First-principles data

compound & symmetry & system & theory & remark & result \\
\hline
amorphous mixed oxide of indium, gallium and zinc in the atomic proportions 1:1:2 & - & In atom (neighbours O at 2.13, 2.14, 2.30, 2.33 and 2.35 Å; nearest metal Zn at 2.92 Å; 2.11 Å from the defect) with the most spin in its sphere at an O vacancy (charge +1; the missing O was bonded to 2 In and 2 Zn; nearest metals Zn at 2.0 Å, In at 2.1 Å, In at 2.3 Å, Zn at 2.4 Å and In at 3.2 Å) & r²SCAN & a learned potential made the glass; this form is never the stable one in HSE06 & net s spin on the atom (in its PAW sphere) 0.075 electrons; net p spin on the atom (in its PAW sphere) 0.047 electrons; net d spin on the atom (in its PAW sphere) 0.004 electrons \\
Si & - & Ti$_{\mathrm{i}}$ defect, charge +1, spin 3/2, about Td symmetry, nucleus: Si with 4 Si at 2.36 Å, 6.1 Å from the atom with the most spin, mean of 24 alike & HSE06 & - & net spin on the atom (in its Voronoi cell) 0.006 electrons; net s spin on the atom (in its PAW sphere) 0.001 electrons; net p spin on the atom (in its PAW sphere) 0.001 electrons \\
beta-Si3N4 & P63/m & B on Si's site next to a vacancy of N, charge +1, spin 1/2, on the N site with 3 Si at a mean 1.73 Å, about Cs symmetry, nucleus: N with 3 Si at 1.70 to 1.75 Å, 1.7 Å from the atom with the most spin, mean of 2 alike & r2SCAN on HSE06 geometries & this charge is never the stable one; in a test radical the isotropic part was over 25% off the all-electron value & isotropic ¹⁴N hyperfine coupling a 8.46 MHz; axial ¹⁴N hyperfine coupling b (A∥ = a + 2b) 2.05 MHz \\
CH$_2$ + O → CH + OH reaction with all species adsorbed on Rh(211) & - & - & RPBE//rev-vdW-DF2 & - & activation barrier from the separately adsorbed reactants 1.25 eV \\
the gas-phase dissociation HfCp(OH) → HfCp + OH & - & - & ωB97M-V//ωB97X-D3(BJ) & not checked against measurements; spin-contaminated & bond dissociation energy at 0 K 5.75 eV \\
low-density a-InGaZnO$_4$ (ρ = 5.53 g/cm³) & - & Ga atom (bonded to 5 O; 3.86 Å from the defect) at interstitial H (charge -1; as H on metal; nearest metals Ga at 1.7 Å, Zn at 1.8 Å, Zn at 2.1 Å, Zn at 3.3 Å and Ga at 3.7 Å) & r²SCAN & such values missed their lab check; a learned potential made the glass; usually not the lowest form at this charge; includes a lasting rearrangement of the glass & quadrupole coupling C_Q of ⁷¹Ga -11.3 MHz; field-gradient asymmetry η 0.68 \\
SiOC(CH$_3$)(CHC(CH$_3$)(O)) surface species on Co/Si-terminated CoSi(100) & - & - & rev-vdW-DF2 & this method missed its lab check; some starts fell apart, so it may be short-lived & formation energy (against CH4(g), H2O(g), SiH4(g) and H2(g)) 3.18 eV \\
gas-phase ion-pair formation e⁻ + GaH(OMe)2 → Ga(OMe)2⁺ + H⁻ + e⁻ & - & - & B2GP-PLYP-D3(BJ)//ωB97X-D3(BJ) & not checked against measurements & thermochemical threshold energy at 0 K 10.13 eV \\
CaCu5-type Cu$_5$Sr & - & - & r2SCAN + SOC & not checked against measurements & ballistic conductance per area (across the (0001) plane) 0.847 ×10¹⁵ S/m²; ballistic conductance per area (across the (10-10) plane) 0.557 ×10¹⁵ S/m²; ballistic conductance per area (across the (11-20) plane) 0.582 ×10¹⁵ S/m²; ballistic conductance per area (across the (10-11) plane) 0.789 ×10¹⁵ S/m²; ballistic conductance per area (mean over all planes) 0.695 ×10¹⁵ S/m² \\
gas-phase reaction HfCp2Cl2 + cyclo[NHSiH2NHSiH2] → Hf(NHSiH2NHSiH2(cyclo[CHCHCHCHCH]))CpCl2 & - & second reactant: a molecular model of a silazane ring of two Si; surface modeled: silicon nitride & transition-state theory with Eckart tunneling on ωB97M-V//ωB97X-D3(BJ) & not checked against measurements; a structure keeps a stray imaginary mode & log10 of the rate constant in cm³ molecule⁻¹ s⁻¹ (100 °C, high-pressure limit) -30.2; log10 of the rate constant in cm³ molecule⁻¹ s⁻¹ (200 °C, high-pressure limit) -27.2; log10 of the rate constant in cm³ molecule⁻¹ s⁻¹ (300 °C, high-pressure limit) -25.3; log10 of the rate constant in cm³ molecule⁻¹ s⁻¹ (400 °C, high-pressure limit) -23.9 \\
sapphire (Al$_2$O$_3$) & - & O$_{\mathrm{i}}$-O$_{\mathrm{i}}$ complex, charge +2, spin 1, about C1 symmetry, nucleus: O with 1 O at 1.38 Å and 2 Al at 1.84 to 1.85 Å, part of the defect, 2.07 Å from the atom with the most spin & HSE06 & - & isotropic ¹⁷O hyperfine coupling a -36.6 MHz; axial ¹⁷O hyperfine coupling b (A∥ = a + 2b) -19.0 MHz; quadrupole coupling eQVzz/h of ¹⁷O -15.9 MHz; field-gradient asymmetry η 0.15; net spin on the atom (in its Voronoi cell) 0.209 electrons; net s spin on the atom (in its PAW sphere) 0.010 electrons \\
SiH$_2$F* → SiH$_2$* + F* on the Si-terminated Mo$_5$Si$_3$(110) surface & - & - & harmonic transition-state theory on rev-vdW-DF2 & this method missed its lab check on barriers & log10 of the forward rate constant in s⁻¹ (200 °C) 0.7; log10 of the forward rate constant in s⁻¹ (300 °C) 2.7; log10 of the forward rate constant in s⁻¹ (400 °C) 4.2; log10 of the backward rate constant in s⁻¹ (300 °C, per site at unit coverages) 7.2 \\
an isolated pair of neutral Ti and Pd atoms & - & lowest electronic state found, classical scattering by the repulsive part of the potential, by centre-of-mass energy & scalar-relativistic r2SCAN & not checked against measurements & momentum-transfer cross section (at 100 eV) 3.79 Å²; momentum-transfer cross section (at 300 eV) 2.42 Å²; momentum-transfer cross section (at 1000 eV) 1.36 Å²; momentum-transfer cross section (at 3000 eV) 0.701 Å² \\
BAs & F-43m & perfect 60° dislocation, Burgers vector 1/2⟨110⟩, line along ⟨110⟩, glide plane (111), core structure: glide set, with a 5/7 ring and a single period, dipole array with cores 17 Å apart & r²SCAN & not checked against measurements; the cell has little or no gap, so it may not be converged & smallest bond angle (at the As core) 86 degrees; largest bond angle (at the As core) 137 degrees \\
amorphous mixed oxide of indium, gallium and zinc in the atomic proportions 2:1:1 & - & O atom (bonded to 2 In and 1 Ga; 3.30 Å from the defect) at an O vacancy (charge +2; the missing O was bonded to 3 In and 1 Zn; nearest metals Zn at 2.1 Å, In at 2.2 Å, In at 2.8 Å, In at 2.9 Å and Ga at 3.1 Å) & LAK on r2SCAN geometries & such values missed their lab check; a learned potential made the glass; includes a lasting rearrangement of the glass & quadrupole coupling C_Q of ¹⁷O 4.55 MHz \\
magnesium-doped Hf$_{0.5}$Zr$_{0.5}$O$_2$ in the polar Pca2_1 phase, Mg on 3.12% of cation sites with compensating V_O on 1.56% of O sites & - & fully relaxed Zr$_{16}$Hf$_{15}$MgO$_{63}$ supercell, one special quasi-random structure & r2SCAN+rVV10 & not checked against measurements & lattice constant a 5.241 Å; lattice constant b 5.038 Å; lattice constant c 5.075 Å \\
gaseous Al2(tBu)4(CH5N2)2 (CH5N2 has SMILES C[N-]N) & - & from the crystal with space group P21/c, 2 formula units per primitive cell, an ordered model of a disordered crystal & rev-vdW-DF2 & - & dipole moment 0.00 D; mean Al-N bond length 1.951 Å; mean Al-C bond length 2.022 Å \\
SiCl$_3$OCH(CH$_3$)$_2$ on the Si/Ti-terminated (0001) surface of Ti$_5$Si$_3$ & - & - & rev-vdW-DF2 & the program warned about an electronic state; some starts fell apart, so it may be short-lived & longest Si-Cl bond length within the adsorbate 2.47 Å \\
the reaction Mo(CO)6(g) + 3 O2(g) → Mo(s) + 6 CO2(g) & - & - & optB88-vdW//rev-vdW-DF2 & this method missed its lab check, putting depositions too far uphill & electronic reaction energy -13.81 eV; reaction free energy with each gas at 1 bar (200 °C) -14.48 eV; reaction free energy with each gas at 1 bar (300 °C) -14.65 eV; reaction free energy with each gas at 1 bar (400 °C) -14.81 eV \\
clean rutile TiO$_2$(110) surface & - & etch step *OH + *OH → *O + H2O(g) (H2O forming from OH and a neighbouring OH; once the site has reacted with 2 HBr), surface unit cell of 1.15 nm² & transition-state theory on rev-vdW-DF2//r2SCAN+rVV10 & not checked against measurements; sensitive to the slab's thickness; the initial surface may have a lower form; the products lie above the transition state & log10 of the rate constant of crossing the barrier in s⁻¹ (25 °C) -7.4; log10 of the rate constant of crossing the barrier in s⁻¹ (250 °C) 1.4; log10 of the rate constant of crossing the barrier in s⁻¹ (600 °C) 6.0 \\
CdS & P63mc & slip by 1/3[-12-10] on (10-10), between atomic planes 2.40 Å apart & r²SCAN & not checked against measurements & unstable stacking fault energy (relaxed only along the normal) 566 mJ/m²; fraction of the slip at the energy's maximum (relaxed only along the normal) 0.5; greatest restoring stress (relaxed only along the normal) 4.59 GPa \\
BN & F-43m & interstitial C, charge +1, 1 unpaired electron & HSE06 & from a small supercell, whose images affect the defect strongly & on-site force constant of C (softest direction) 19.6 eV/Å²; on-site force constant of C (intermediate direction) 41.4 eV/Å²; on-site force constant of C (stiffest direction) 91.2 eV/Å² \\
GaSb & F-43m & Ge on Ga's site at the intrinsic stacking fault on (111), charge +1 & r²SCAN & not checked against measurements & segregation energy (on the site nearest the fault plane, negative if bound, from the side of the polar fault on which the guest's energy is lower) -0.003 eV; segregation energy (on the lowest site near the fault, negative if bound, from the side of the polar fault on which the guest's energy is lower) -0.004 eV \\
rutile SnO2 & P42/mnm & vacancy of O next to a vacancy of O, charge +2, atom: O with 3 Sn at 2.04 to 2.09 Å, 2.8 Å from the defect & HSE06 ΔSCF on r2SCAN geometries & such values missed their lab check & core-level O 1s binding-energy shift (relative to the perfect crystal) 0.82 eV \\
reaction Al(C2H5)* → Al* + C2H5* on Al-terminated Al3Ta(110) & - & - & rev-vdW-DF2 & this method puts whole depositions too far uphill & reaction energy (each species adsorbed separately) -0.09 eV \\
gas-phase dissociative electron attachment e⁻ + FeCp(OH) → FeCp + OH⁻ & - & - & ωB97M-V//ωB97X-D3(BJ) & not checked against measurements; a ground state's spin is unsure & thermochemical threshold energy at 0 K 2.92 eV \\
ZrO$_2$:Yb (18.8 cat%) in the monoclinic P21/c phase with compensating V_O on 4.69% of sites & - & fully relaxed Zr$_{26}$Yb$_6$O$_{61}$ supercell, one special quasi-random structure & r2SCAN+rVV10 & not checked against measurements; the monoclinic phase is strongly distorted & shortest edge of the pseudocubic cell 5.189 Å; middle edge of the pseudocubic cell 5.191 Å; longest edge of the pseudocubic cell 5.325 Å \\
pseudomorphic Co on Ti(0001) & - & 3 monolayers & r2SCAN+rVV10 & the slab's magnetism may be an artefact & work function 4.21 eV; shortest distance from the first layer to substrate Ti 2.48 Å; magnitude of the top layer's Hirshfeld spin moment per atom 2.10 μB; top layer's d-band centre relative to the Fermi level -1.87 eV \\
LiNbO3-type LiO$_3$Ta & - & Mo$_{\mathrm{Ta}}$ defect & r2SCAN with HSE06 band edges & less sure for a partly filled d or f shell; the host's gap is unsure & transition level above valence band (-1/-2) 4.13 eV; transition level below conduction band (-1/-2) 1.30 eV \\
Ge & Fd$\bar{3}$m, cubic & primary Ge recoil, PKA coordinated by 4 Ge, 144-atom supercell, 0 K, recoil direction [-1 -0.52 -0.09], 43° from the direction to a bonded neighbor, impact parameter 1.2 Å with the Ge atom 3.8 Å ahead, single trajectory, PKA energy 17.2 eV & HSE06 on r2SCAN geometries & not checked against measurements & energy stored in the relaxed damage 6.32 eV \\
aqueous cleavage of the Ge-O bond of Ge(OH)3-OSiH3 (a cluster model of SiGe's oxide) by two HF & - & 3 further explicit waters, etchant at 1 mol/L, its parts already together, a second alternative to the lowest path found, associative path & ωB97M-V/SMD//B3LYP-D4 & this method missed its lab check & Gibbs energy barrier at 25 °C (largest rise from the reactants or any minimum reached first) 41.5 kJ/mol \\
bare C54-TiSi2(001) & - & reaction [C6H6N]* + Ru(tmm)(CO)3 → [C6H6N]Ru(tmm)(CO)2* + CO (Ru(tmm)(CO)3 = tricarbonyl(trimethylenemethane)ruthenium) at a full inhibitor layer of aniline (bound by aniline → C6H6N* + H*; 4.5 per nm²), 1.57 nm² cell & r2SCAN+rVV10 & not checked against measurements; from a constrained structure, not a true saddle; the slab has a lower form & transition-state energy (relative to the separated reactants) 5.88 eV; activation barrier (from the adsorbed state) 6.30 eV \\